DFT results

Crystal & Symmetry & Case & expt. & Method & Remark & Result \\
\hline
BeAgGaS$_3$ & P-1 & - & - & LDA & - & lattice constant a 6.444 Å; lattice constant b 6.458 Å; lattice constant c 7.187 Å; density 4.155 g/cm³; mean distance to the nearest neighbour 2.156 Å; shortest distance between two atoms 2.028 Å \\
TiMoTe$_4$ & P-6m2 & $\mathrm{As_{Te}}$ (next to 3 Ti), 1-in-16 replacement & - & rev-vdW-DF2 & - & lattice constant a 3.618 Å; lattice constant c 13.63 Å; mean distance from the doped site to its 3 nearest neighbours 2.528 Å; change in volume per atom -1.123 % \\
MnCoPt$_3$Ni$_3$ & P4mm & - & - & PBEsol & - & lattice constant a 3.728 Å; lattice constant c 7.243 Å \\
AlBNP & P-6m2 & $\mathrm{Sn_{Al}}$, dopant: Sn, 25% & - & PBE+D3(BJ) & - & lattice constant a 3.197 Å; lattice constant c 6.319 Å; mean distance from the doped site to its 3 nearest neighbours 2.012 Å; change in volume per atom -0.429 % \\
MnFe3F8 & Cmmm & - & - & PBEsol & not the ground state & lattice constant a 6.678 Å; lattice constant b 6.705 Å; lattice constant c 6.632 Å \\
gold & Fm-3m & - & a = 4.07 Å (fcc, 298 K), density 19.32 g/cm³ (fcc, 273 K) & PBEsol & - & lattice constant a 4.081 Å; density 19.24 g/cm³; mean distance to the nearest neighbour 2.886 Å; mean distance from Au to its 12 nearest neighbours 2.886 Å \\
WCu & P4/nmm & - & - & PBE & - & lattice constant a 3.213 Å; lattice constant c 5.577 Å; density 14.27 g/cm³; mean distance to the nearest neighbour 2.599 Å; mean distance from W to its 14 nearest neighbours 2.855 Å \\
MgCuO3 & R-3 & - & - & r2SCAN & - & lattice constant a 4.985 Å; lattice constant c 13.54 Å \\
ordered SnS$_{0.5}$Se$_{1.5}$ & P-3m1 & - & - & PBE+D3(BJ) & - & lattice constant a 7.581 Å; lattice constant c 5.961 Å; density 5.668 g/cm³; mean distance to the nearest neighbour 2.674 Å; mean spacing of the layers 5.961 Å \\
LiAg$_2$Cd & Fm-3m & - & - & PBEsol & - & lattice constant a 6.460 Å; density 8.255 g/cm³; mean distance to the nearest neighbour 2.797 Å; shortest distance between two atoms 2.797 Å \\
ScAl$_3$O$_6$ & P-3m1 & - & - & PBE & - & lattice constant a 3.144 Å; lattice constant c 11.71 Å; density 3.676 g/cm³; mean distance to the nearest neighbour 1.913 Å; shortest distance between two atoms 1.815 Å \\
zirconium(IV) sulfide & - & freestanding sheet & - & PBEsol & - & lattice constant a 3.633 Å; mean distance to the nearest neighbour 2.550 Å; height between the outermost atoms 2.900 Å; mean distance from S to its 3 nearest neighbours 2.550 Å \\